Q: What does r2SCAN+rVV10 give for Zr2TeS3 (C2/m) (at 600 K)?
A: The percentage ratio of third-order to harmonic forces under classical thermal sampling is 25, the percentage contribution of four-phonon processes to the scattering of heat-carrying phonons is 12 and the percent of lattice heat conduction due to interband phonon tunneling is 8.

Q: What does DFT-r2SCAN give for PtCu2Ho2Ba3O10 (C2/m) (temperature: 600 K)?
A: The percentage ratio of third-order to harmonic forces under classical thermal sampling is 22, the percentage contribution of four-phonon processes to the scattering of heat-carrying phonons is 12 and the percent of lattice heat conduction due to interband phonon tunneling is 22.